DFT results

Calculations on the isolated neutral Sc–Sn diatomic system (lowest-lying state found, central collision (b = 0), energy in the centre-of-mass frame) with scalar-relativistic ωB97M-V (remark: not checked against measurements) yield a distance of closest approach (at 1 eV) of 2.129 Å, a distance of closest approach (at 3 eV) of 1.950 Å, a distance of closest approach (at 10 eV) of 1.697 Å, a distance of closest approach (at 30 eV) of 1.432 Å, a distance of closest approach (at 100 eV) of 1.123 Å and a distance of closest approach (at 300 eV) of 0.846 Å.

With scalar-relativistic Hartree-Fock, we obtain for the isolated neutral H–Os diatomic system (lowest-lying state found, central collision (b = 0), energy in the centre-of-mass frame) (remark: not checked against measurements; lacks spin-orbit coupling, which matters here) a distance of closest approach (at 1 eV) of 1.226 Å, a distance of closest approach (at 3 eV) of 1.136 Å, a distance of closest approach (at 10 eV) of 0.961 Å, a distance of closest approach (at 30 eV) of 0.764 Å and a distance of closest approach (at 100 eV) of 0.548 Å.

With scalar-relativistic Hartree-Fock, we obtain for an isolated pair of neutral Be and Zr atoms (lowest electronic state found, head-on collision, by centre-of-mass energy) (remark: not checked against measurements) a distance of closest approach (at 1000 eV) of 0.3501 Å and a distance of closest approach (at 3000 eV) of 0.2061 Å.

Calculations on an isolated pair of neutral K and As atoms (lowest electronic state found, head-on collision, by centre-of-mass energy) with scalar-relativistic LDA (remark: not checked against measurements) yield a distance of closest approach (at 1000 eV) of 0.526 Å and a distance of closest approach (at 3000 eV) of 0.3552 Å.

With scalar-relativistic LDA, we obtain for the isolated neutral Sb–La diatomic system (lowest-lying state found, central collision (b = 0), energy in the centre-of-mass frame) (remark: not checked against measurements) a distance of closest approach (at 1 eV) of 2.095 Å, a distance of closest approach (at 3 eV) of 2.022 Å, a distance of closest approach (at 10 eV) of 1.854 Å, a distance of closest approach (at 30 eV) of 1.612 Å, a distance of closest approach (at 100 eV) of 1.294 Å and a distance of closest approach (at 300 eV) of 1.010 Å.

With scalar-relativistic r²SCAN, we obtain for the isolated neutral P–Tl diatomic system (lowest-lying state found, central collision (b = 0), energy in the centre-of-mass frame) (remark: not checked against measurements) a distance of closest approach (at 300 eV) of 0.840 Å, a distance of closest approach (at 1000 eV) of 0.599 Å and a distance of closest approach (at 3000 eV) of 0.4177 Å.

Calculations on the isolated neutral Si–As diatomic system (lowest-lying state found, central collision (b = 0), energy in the centre-of-mass frame) with scalar-relativistic ωB97M-V (remark: not checked against measurements) yield a distance of closest approach (at 1000 eV) of 0.487 Å and a distance of closest approach (at 3000 eV) of 0.3217 Å.

Calculations on an isolated pair of neutral Ca and Hf atoms (lowest electronic state found, head-on collision, by centre-of-mass energy) with scalar-relativistic LDA (remark: not checked against measurements) yield a distance of closest approach (at 300 eV) of 0.834 Å, a distance of closest approach (at 1000 eV) of 0.604 Å and a distance of closest approach (at 3000 eV) of 0.4308 Å.

Calculations on the isolated neutral Ni–I diatomic system (lowest-lying state found, central collision (b = 0), energy in the centre-of-mass frame) with scalar-relativistic r²SCAN (remark: not checked against measurements) yield a distance of closest approach (at 1 eV) of 1.785 Å, a distance of closest approach (at 3 eV) of 1.708 Å, a distance of closest approach (at 10 eV) of 1.551 Å, a distance of closest approach (at 30 eV) of 1.346 Å, a distance of closest approach (at 100 eV) of 1.090 Å and a distance of closest approach (at 300 eV) of 0.868 Å.

With scalar-relativistic PBE0, we obtain for the isolated neutral Zr–Bi diatomic system (lowest-lying state found, central collision (b = 0), energy in the centre-of-mass frame) (remark: not checked against measurements) a distance of closest approach (at 300 eV) of 0.999 Å, a distance of closest approach (at 1000 eV) of 0.744 Å and a distance of closest approach (at 3000 eV) of 0.540 Å.

Calculations on the isolated neutral C–Al diatomic system (lowest-lying state found, central collision (b = 0), energy in the centre-of-mass frame) with scalar-relativistic r²SCAN (remark: not checked against measurements) yield a distance of closest approach (at 1000 eV) of 0.2804 Å and a distance of closest approach (at 3000 eV) of 0.1537 Å.

With scalar-relativistic CCSD(T), we obtain for the isolated neutral Cr–As diatomic system (lowest-lying state found, central collision (b = 0), energy in the centre-of-mass frame) (remark: not checked against measurements; less sure, as one determinant describes the pair poorly) a distance of closest approach (at 10 eV) of 1.497 Å.